Calculated properties

Calculations on hexagonal NdCuSi (neodymium copper silicide) (space group P63/mmc) with DFT-r2SCAN yield a mean Bader charge (Nd) of 1.58 e, a mean Bader charge (Cu) of -0.55 e and a mean Bader charge (Si) of -1.03 e.
With r2SCAN+rVV10, we obtain for monoclinic Tl2U3Te6 (thallium uranium telluride) (space group C2/m) a mean Bader charge (Tl) of 0.50 e, a mean Bader charge (U) of 1.70 e and a mean Bader charge (Te) of -1.02 e.
Calculations on tetragonal Zr2SiAsTe2 (space group P-4m2) with r2SCAN+rVV10 yield a mean Bader charge (Zr) of 1.62 e, a mean Bader charge (Si) of -0.40 e, a mean Bader charge (As) of -0.97 e and a mean Bader charge (Te) of -0.94 e.
Calculations on trigonal Sc-Mg-Ir-Ga compound ScMgIr2Ga2 (space group P-3m1) with DFT-r2SCAN yield a mean Bader charge (Sc) of 1.59 e, a mean Bader charge (Mg) of 1.61 e, a mean Bader charge (Ir) of -1.81 e and a mean Bader charge (Ga) of 0.21 e.
Calculations on orthorhombic Mg2FeCoGe2 (magnesium iron cobalt germanide) (space group Ibam) with DFT-r2SCAN yield a mean Bader charge (Mg) of 1.59 e, a mean Bader charge (Fe) of -0.09 e, a mean Bader charge (Co) of -0.29 e and a mean Bader charge (Ge) of -1.41 e.
Calculations on tetragonal Sc2Ir3PtSi4 (scandium iridium platinum silicide) (space group P-4m2) with DFT-r2SCAN yield a mean Bader charge (Sc) of 1.69 e, a mean Bader charge (Ir) of -2.41 e, a mean Bader charge (Pt) of -1.39 e and a mean Bader charge (Si) of 1.31 e.
With DFT-r2SCAN, we obtain for monoclinic K2GeSi6O15 (space group Cc) a mean Bader charge (K) of 0.90 e, a mean Bader charge (Ge) of 2.67 e, a mean Bader charge (Si) of 3.34 e and a mean Bader charge (O) of -1.63 e.
Calculations on monoclinic Rb2SrPaS4 (rubidium strontium protactinium sulfide) (space group P2/m) with r2SCAN+rVV10 yield a mean Bader charge (Rb) of 0.80 e, a mean Bader charge (Sr) of 1.52 e, a mean Bader charge (Pa) of 2.25 e and a mean Bader charge (S) of -1.34 e.